DFT results

When PdPtSb2 (space group P-3m1) is calculated with AM05, the N(E) within ~0.2 eV of E_F is 0.482 states/eV per atom.